Computed values

compound	space group	functional	remark	mixing energy relative to CoSi and CoGe in the Pm-3m structure [meV per atom]
Co3Si2Ge	P-3m1	mBEEF	doubtful: the cell and its end members may not have kept one structure	27.23